First-principles data

Compound; Symmetry; System; Functional; Electronic density of states near the Fermi level (within about 0.2 eV) [states/eV per atom]
TiZrC2; No. 123; -; rev-vdW-DF2; 0.156
TaMoS4; -; nanosheet, -1.6% in-plane biaxial strain; WC; 0.474
Sb2AlP3; No. 156; -; DFT (PBE); 0.088
Au3Cu3Sn2; P-6m2; +1% biaxial strain in the (0001) plane; DFT-LDA; 0.269